First-principles data

Crystal & System & Functional & Remark & Result \\
\hline
polar o-phase (Pca21) Hf0.5Zr0.5O2 (011) film with 8 layers of metal ions and vacuum on both sides & polar axis c, Hf and Zr in alternate planes, with 4 H2O taken up on each face per 37 Å² cell & r²SCAN+rVV10 & this method missed its lab check; includes the effect of the field from its faces' net charge; the bare film is only metastable & E_ads per H2O on the clean slab (negative if exothermic) -1.370 eV \\
a free-standing (010) film of 6 cation layers cut from polar orthorhombic (Pca21) HfO2 & polar axis c, with 2 HF taken up on each face per 26 Å² cell & HSE06 on r²SCAN+rVV10 geometries & not checked against measurements; the bare film is only metastable & E_ads per HF on the clean slab (negative if exothermic) -2.278 eV \\